First-principles data

Q: What does PET-OMat-S+D3(BJ) (machine-learned potential) give for the neutral Cd vacancy in CdMgS4Zn2 in P3m1, trigonal (pure-element reservoirs, 32-atom supercell)?
A: The energy of formation is 3.57 eV.